Simulation summary

HSE06 run on rutile germanium(IV) oxide (space group P4_2/mnm, #136), pair made of a F dopant on an O site and a N dopant on an O site (FO–NO), charge +1, spin 1/2, about C2v symmetry, nucleus: Ge with 4 O at 1.81 to 1.89 Å, 1 N at 1.89 Å and 1 F at 2.07 Å, 1.89 Å from the atom with the most spin, mean of 2 alike (remark: the isotropic part lacks core polarization) finished: ⁷³Ge principal hyperfine coupling constant of smallest magnitude = 22.2 MHz, germanium-73 hyperfine tensor eigenvalue with the middle absolute value = 22.4 MHz, ⁷³Ge principal hyperfine coupling constant (largest in magnitude) = 23.7 MHz